Within r2SCAN meta-GGA, cubic Ca-Pb compound CaPb3 (Pm-3m) is found to have a plasma energy ħω_p of 4.43 eV, an rms electron group velocity at EF of 8.84 ×10⁵ m/s and an electrical resistivity times electron MFP of 24.0 ×10⁻¹⁶ Ω m².